Computed values

Within rev-vdW-DF2, hexagonal Cu₆CoNi [P6̄m2, No. 187] (remark: doubtful: it includes the strain energy of another functional's geometry) is found to have a formation energy from the elements of 0.05 eV atom⁻¹.
Within TM, trigonal Hf₂Zr₃N₄ [P3̄m1, No. 164] (at 12 GPa) is found to have a mean atomic volume of 12.5 Å^3/atom.